Simulation summary

TaHfLaO₆ (Pmc2₁) | r²SCAN | mean atomic volume 13.4 Å³ per atom
Al₂FeReTa₂ (Cmcm) | r²SCAN (remark: the magnetic order is undecided) | maximum local magnetic moment 2.25 μB | J_s 0.25 T | unsigned degree of spin polarisation at E_F 1 % | min(E_non-FM) − E_FM 0.0 meV per magnetic atom
Ru₂PrSi₂ (I4/mmm) | r²SCAN | transport spin polarisation P_t (negative for minority spin) 0.00 % | minimum plasma frequency over all directions 3.92 eV | largest principal plasma frequency 5.94 eV | resistivity–mean free path product 14.4 10⁻¹⁶ Ω m² | resistivity × electron MFP, best axis 9.7 10⁻¹⁶ Ω m² | resistivity × electron MFP, worst axis 18.9 10⁻¹⁶ Ω m²
CaSr₂O₃ (P3̄m1) | evGW0 | calculated energy gap 6.06 eV
Ba₄Sb₂O (Cmcm) | SCAN | magnetic moment per atom 0.00 μB per atom
GaCoTh (P4/nmm) | r²SCAN | calculated energy gap 0.00 eV
Cu₅La₆Sb₈ (111) (P222₁) | r²SCAN | surface energy per unit area 0.97 J/m²
W2MoN3 (P4mm) | r²SCAN | mean atomic volume 11.5 Å³ per atom
Ti₂Si (031) (Immm) | r²SCAN | surface energy per unit area 1.92 J/m²
Al₄InN₅ (P2₁) | r²SCAN | ρ_calc 4.32 g/cm3 | E_hull (compound itself excluded from the hull) 18 meV atom⁻¹ | E_coh per atom 5.38 eV atom⁻¹
Bi12RhTa2TcO28 (P1), (011) surface | r²SCAN | surface energy per unit area 0.51 J/m²
Hf3Os4Ga (Im-3m) | r²SCAN | magnetic moment per atom 0.00 μB per atom